Computed values

We ran rev-vdW-DF2 on the reaction Ti(N(CH3)2)4* → Ti(N(CH3)2)3* + N(CH3)2* on Si-terminated C54-TiSi2(111) precovered with 8.8 Si per nm² (cell cross-section 1.82 nm^2) (remark: the barrier may be far too high, as the path may not begin at the reactant's lowest pose; the search may have missed a lower arrangement of the layer) and found that its length of the breaking Ti-N bond in the transition state is 3.07 Å, its rigid-slab imaginary frequency at the first-order saddle point, given as a positive number is 95 cm-1, its q_Bader(ads) at the TS is -0.43 e and its zero-point vibrational energy correction to the forward reaction barrier is 0.02 eV.